r2SCAN predicts that Al₄Se₄TeS in Pmm2 has a calculated band gap Eg of 2.85 eV.